Task: estimate the DFT-LDA result for SrOs2O6 (P-31m) (+1.5% (0001) biaxial strain).
Answer: lowest optical phonon at the zone centre (negative if imaginary) 99.83 cm⁻¹

Q: What does HSE06 hybrid DFT give for damiaoite (PtIn2) (biaxially strained by +2.4% in the (111) plane, cell otherwise fixed)?
A: The lowest optical phonon at the zone centre (negative if imaginary) is 115.9 cm⁻¹.

Task: estimate the PET-OMat-S (machine-learned potential) result for Ca3MgCu2 (P4/mmm).
Answer: lowest optical phonon at the zone centre (negative if imaginary) 67.42 cm⁻¹

Task: estimate the HSE06+D3(BJ) result for HgHI (P1).
Answer: lowest optical phonon at the zone centre (negative if imaginary) -62.58 cm⁻¹

Q: What does r2SCAN meta-GGA give for Ca2HfZrSbP3 (Pm)?
A: The lowest optical phonon at the zone centre (negative if imaginary) is 80.62 cm⁻¹.

Q: What does DFT (PBEsol) give for Al2Si2S3O3 (P1)?
A: The lowest optical phonon at the zone centre (negative if imaginary) is 175.7 cm⁻¹, the mean electronic relative permittivity is 5.493 and the long-wavelength refractive index (mean over directions) is 2.344.

Task: estimate the rev-vdW-DF2 result for TaMo3 (Fm-3m).
Answer: lowest optical phonon at the zone centre (negative if imaginary) 188.7 cm⁻¹

Q: What does r2SCAN meta-GGA give for Ti4MoCo3 (P4/mmm)?
A: The lowest optical phonon at the zone centre (negative if imaginary) is 75.96 cm⁻¹.